| Compound | Space group | Case | Method | Remark | Result |
|---|---|---|---|---|---|
| PtPd6Au | P4/mmm | Ni substituting for Pt, 1 in 4 | HSE | - | density of states within about 0.4 eV of the Fermi level 0.552 states/eV per atom; spin polarisation near the Fermi level -59.02 %; net spin moment of the cell 11.81 μB; largest spin moment on one atom 1.492 μB |
| Ni3PtPd3Al | C2/c | - | r²SCAN | doubtful | density of states within about 0.4 eV of the Fermi level 0.750 states/eV per atom |
| Nb3 S4 | P63/m, No. 176 | Sb_Nb, 1 out of 12 | TM | - | density of states within about 0.4 eV of the Fermi level 0.321 states/eV per atom |
| Cd6 S5 Se1 | P2/m, No. 10 | neutral Cd_i, simulation box of 48 atoms | GGA-PBEsol | - | density of states within about 0.4 eV of the Fermi level 0.077 states/eV per atom |
| Ga4 Pt3 Y2 Zn1 | P-4m2, No. 115 | - | HSE | - | density of states within about 0.4 eV of the Fermi level 0.418 states/eV per atom |
| Ge4 Ir1 Rh1 | I41/amd, No. 141 | - | r2SCAN-L | - | density of states within about 0.4 eV of the Fermi level 0.415 states/eV per atom |
| delta-AuSn | - | Bi_Au, 1 out of 16 | BEEF-vdW | - | density of states within about 0.4 eV of the Fermi level 0.396 states/eV per atom |
| MgAg5Zn | P4/mmm | neutral Zn-on-Ag antisite (11-fold site), 28-atom cell | mBEEF | - | density of states within about 0.4 eV of the Fermi level 0.293 states/eV per atom |
| Zr5Ni4Al | P4/m | V substituting for Zr (4-fold site), 1 in 15 | r²SCAN | - | density of states within about 0.4 eV of the Fermi level 0.722 states/eV per atom; spin polarisation near the Fermi level 2.19 %; net spin moment of the cell 2.962 μB; largest spin moment on one atom 2.656 μB |
| P2 Pd3 Pt1 Te6 | P-3m1, No. 164 | - | r2SCAN-L | - | density of states within about 0.4 eV of the Fermi level 0.415 states/eV per atom |
| Cu4 Mg1 Pt1 | F-43m, No. 216 | In_Mg, 1 out of 4 | TM | doubtful: the cell isn't fully relaxed | density of states within about 0.4 eV of the Fermi level 0.367 states/eV per atom |
| Al3 Ga1 Pt4 Sr2 | P-4m2, No. 115 | neutral Vac_Pt (site 2 of 3), simulation box of 30 atoms | HSE | - | density of states within about 0.4 eV of the Fermi level 0.363 states/eV per atom |
| Ga1 Mg1 Ni1 Sr1 | R3m, No. 160 | Ba_Sr, 1 out of 8 | HSE | - | density of states within about 0.4 eV of the Fermi level 0.504 states/eV per atom |
| molybdenum mononitride | P63/mmc, No. 194 | Lu_Mo (site 1 of 2), 6.25% Lu doping | GGA-PBEsol | - | density of states within about 0.4 eV of the Fermi level 0.402 states/eV per atom |
| Ba2 Ga7 Mg1 | P-4m2, No. 115 | Sn_Mg, 1 out of 4 | LDA | - | density of states within about 0.4 eV of the Fermi level 0.297 states/eV per atom |
| C2 In1 Sn1 Y4 | P-6m2, No. 187 | Pb_In, 1 out of 4 | r²SCAN | - | density of states within about 0.4 eV of the Fermi level 0.389 states/eV per atom |
| Ag1 Cu3 In1 | P-1, No. 2 | neutral In_Cu (site 4 of 4), simulation box of 30 atoms | SG4 | - | density of states within about 0.4 eV of the Fermi level 0.302 states/eV per atom |
| In3Te4 | R-3m | Pd substituting for In (site 1 of 2), 1 in 12 | HSE | - | density of states within about 0.4 eV of the Fermi level 0.241 states/eV per atom |
| B4 Ta3 | Immm, No. 71 | Se_B (9-fold site), 1 out of 20 | LDA | - | density of states within about 0.4 eV of the Fermi level 0.313 states/eV per atom |
| In1 Pd2 Zn1 | P4/mmm, No. 123 | - | r2SCAN+SOC | - | density of states within about 0.4 eV of the Fermi level 0.366 states/eV per atom |
| Rh2 Sn4 Zn1 | R-3m, No. 166 | Cu_Zn, 1 out of 4 | r²SCAN | - | density of states within about 0.4 eV of the Fermi level 0.396 states/eV per atom |
| Au1 Ga3 Y3 Zn2 | P-62m, No. 189 | - | GGA-PBEsol | - | density of states within about 0.4 eV of the Fermi level 0.458 states/eV per atom |
| N1 Ti4 | Pm-3m, No. 221 | neutral Ti_i, simulation box of 35 atoms | r2SCAN+D3(BJ)-ATM | - | density of states within about 0.4 eV of the Fermi level 0.883 states/eV per atom |
| Al3 Cu2 Ga3 La2 | C2, No. 5 | - | SG4 | - | density of states within about 0.4 eV of the Fermi level 0.291 states/eV per atom; energy of mixing from LaCuGa3 and LaCuAl3 in the I4mm structure -31.62 meV/atom |